Computed values

formula	symmetry	method	result
monoclinic Si2H6ClF	Pc	r2SCAN+D4	density ρ 1.33 g/cm³; energy relative to competing phases 21 meV per atom
orthorhombic CoFeF7	Imma	r2SCAN+U	largest atom-resolved magnetic moment 4.04 Bohr magnetons; net magnetization 0.00 T; energy by which FM order is favored over the best competing order -46 meV per magnetic atom
trigonal K2Sc2SnS6	P-31m	PBE	density ρ 2.81 g/cm³; atomisation energy per atom 4.25 eV/atom
monoclinic Rb4ZnO3	C2/c	PBE	energy relative to competing phases -34 meV per atom